DFT results

compound & symmetry & system & theory & remark & shortest Li-O distance (among the unstrained crystal's neighbours, at the highest stress) [Å] & longest Li-O distance (among the unstrained crystal's neighbours, at the highest stress) [Å] & shortest Nb-O distance (among the unstrained crystal's neighbours, at the highest stress) [Å] & longest Nb-O distance (among the unstrained crystal's neighbours, at the highest stress) [Å] \\
\hline
LiNbO₃ (lithium niobate) & R3c & LiNbO3-type structure, in hydrostatic tension & r2SCAN meta-GGA & past the first instability in r2SCAN & 2.12 & 2.55 & 1.87 & 2.24 \\